Calculations on beta-NbPt$_{3}$ with vdW-DF3-opt2 yield a ΔH$_{f}$ of -0.69 eV atom⁻¹.